Calculated properties

compound, symmetry, method, remark, magnetic moment [μ_B/atom]
Tl3Lu2AlCl18, No. 18, r²SCAN, -, 0.00
Y2PdN, No. 63, LDA, -, 0.00
Sr3TeSe2, No. 71, r²SCAN+rVV10, -, 0.00
ReB3, No. 164, r²SCAN, -, 0.00
ZnV2O4(OH)2, Pnma, r²SCAN, the magnetic order is undecided, 0.00
BaSrOTe, P4/nmm, r²SCAN, -, 0.00
MoNi14Si, No. 47, r²SCAN, -, 0.41
ZnAl2GeN4, No. 111, r²SCAN, -, 0.00
Sm2BeGa2O7, P-421m, r²SCAN, 4f moments left out, 0.00
ThPo2, Pnma, r²SCAN, -, 0.00
BaLuGaTaN3, No. 63, r²SCAN, -, 0.00
Cu2Mg11Zn15Te27, No. 160, r²SCAN, -, 0.00
Pb4BiMn5Te10, C2/m, r²SCAN+rVV10, -, 0.00
CsZr14Ga4Sn2Si8, No. 71, r²SCAN, -, 0.00
Rb2CaSiO4, No. 29, r²SCAN, -, 0.00
MnAl3As4, No. 215, r²SCAN, -, 0.50
Nb4C3, No. 65, r²SCAN, -, 0.00
Fe7Co16BeSn7P, No. 107, r²SCAN, -, 1.34
NiIrP6, C2/m, r²SCAN, -, 0.04
NiIr3Si4, Pm, r²SCAN, -, 0.00
BaReO3, No. 221, r²SCAN, -, 0.00
Ra2CeRuO6, Fm-3m, r²SCAN, -, 0.00
Ti2BiO, No. 11, r²SCAN+rVV10, -, 0.00
Th2SnO5, No. 129, r²SCAN, -, 0.00
SrCN2, No. 205, r²SCAN+rVV10, -, 0.00
NbRh3Ga2, P21/m, r²SCAN, -, 0.00
In, I4/mmm, r²SCAN, -, 0.00
Co7Ge2, No. 11, r²SCAN, -, 1.23
Mg4Po3Se, I-42m, r²SCAN, -, 0.00
CsSbSe2, No. 164, r²SCAN, -, 0.00
K3MoO5, No. 166, r²SCAN, -, 0.00
Zr3Sb, No. 63, r²SCAN, -, 0.00